Simulation summary

iron oxyfluoride (P41212, #92) by PBEsol (remark: not the ground state; doubtful) -> second-order elastic constant C44 58.29 GPa, Hill-averaged Poisson ratio 0.240, longitudinal sound velocity vl (polycrystalline) 5.819 km s⁻¹, transverse sound velocity vt of the polycrystalline aggregate 3.403 km s⁻¹, θD^el 519.6 K
ordered CdS0.25Se0.5Te0.25 (R3m, #160) by PBEsol -> calculated bandgap 0.0 eV